DFT results

- As dangling bond (backed by two Ga) with added SH near the interface of Al2O3 on As-terminated GaAs(001), 0.7 Å into the GaAs from interface 1, the upper As-terminated (001) face of GaAs against Al2O3: HSE06 (remark: one site in one model; the site was built around H, so may be tight; a lower structure may be missing; the passivant doesn't stay bonded at the defect; the defect moves or rebonds away from this site; not checked against measurements) passivation reaction energy (negative if exothermic) exchanging atoms with orthorhombic S8 and H2 molecules (Fermi level at mid-gap of GaAs) -0.76 eV, passivation reaction energy (negative if exothermic) from H₂S, releasing 1/2 H₂, Fermi level at mid-gap of GaAs -0.34 eV